First-principles data

According to r2SCAN+rVV10, CsCoS2 (#71) has a net magnetic moment μ of 0.00 Bohr magnetons per atom.
According to r2SCAN, LuZr2N2 (#166) has a net magnetic moment μ of 0.07 Bohr magnetons per atom.